Q: What does DFT-PBE give for ZrTi (Pm-3m) (on the lattice of ZrRh)?
A: The mean distance to the nearest neighbour is 2.853 Å and the mean distance from the Ti site to its 8 nearest neighbours is 2.853 Å.

Task: estimate the DFT-PBEsol result for hawleyite (cadmium sulfide) ((001)-plane biaxial strain: -3%, cell clamped out of plane).
Answer: mean distance to the nearest neighbour 2.469 Å, shortest distance from S to its first shell of neighbours 2.469 Å and longest distance from S to its first shell of neighbours 2.469 Å

Q: What does DFT (r2SCAN) give for TiTaSi2 (Pmm2) (using the TiMoSi2 cell parameters)?
A: The mean distance to the nearest neighbour is 2.603 Å and the mean distance from the Ta site to its 12 nearest neighbours is 2.777 Å.

Q: What does DFT (r2SCAN) give for Cs2Zn3ZrF12 (R-3m) (+3.6% biaxial strain in the (0001) plane, other dimensions held)?
A: The mean distance to the nearest neighbour is 2.153 Å.

Q: What does DFT-PBE give for a freestanding sheet of gold(I) chloride (AuCl) (using the AuBr cell parameters) (remark: doubtful)?
A: The mean distance to the nearest neighbour is 2.367 Å and the mean distance from the Cl site to its 2 nearest neighbours is 2.367 Å.

Task: estimate the DFT-PBE result for a freestanding sheet of tin diselenide (SnSe2).
Answer: mean distance to the nearest neighbour 2.745 Å, height between the outermost atoms 3.193 Å, lattice constant a 3.869 Å and mean distance from the Se site to its 3 nearest neighbours 2.745 Å

Q: What does DFT-PBEsol give for a freestanding sheet of bismuth tellurochloride (BiTeCl) (uniaxial strain of -0.8% parallel to the shortest primitive vector)?
A: The mean distance to the nearest neighbour is 2.942 Å, the height between the outermost atoms is 3.383 Å, the shortest distance from Te to its first shell of neighbours is 3.006 Å, the longest distance from Te to its first shell of neighbours is 3.011 Å and the transverse strain in the plane is 0.208 %.

Q: What does DFT-PBEsol give for InScO3 (R32) (+1.5% shear deformation between [1-100] and [0001])?
A: The mean distance to the nearest neighbour is 2.093 Å, the shortest distance from In to its first shell of neighbours is 2.117 Å and the longest distance from In to its first shell of neighbours is 2.287 Å.

Task: estimate the DFT-PBEsol result for Ti2ZrSnO8 (I-4) (uniaxial strain ∥ [001]: +2.4%, transverse dimensions constant).
Answer: mean distance to the nearest neighbour 1.896 Å, shortest distance from Ti to its first shell of neighbours 1.845 Å and longest distance from Ti to its first shell of neighbours 1.865 Å

Q: What does DFT-PBE give for Sr2PbHf3O9 (P4/mmm) (+2.4% shear deformation between [100] and [001])?
A: The mean distance to the nearest neighbour is 2.233 Å, the shortest distance from Hf to its first shell of neighbours is 2.065 Å and the longest distance from Hf to its first shell of neighbours is 2.083 Å.

Q: What does DFT-PBE give for CaTiO2S (P4/mmm) (using the CaTiO2Se cell parameters)?
A: The mean distance to the nearest neighbour is 2.258 Å and the mean distance from the S site to its 6 nearest neighbours is 2.725 Å.

Task: estimate the DFT-PBE result for a freestanding sheet of ordered GaSe0.5S0.5.
Answer: mean distance to the nearest neighbour 2.428 Å, height between the outermost atoms 4.729 Å, lattice constant a 3.720 Å and mean distance from the Ga site to its 4 nearest neighbours 2.439 Å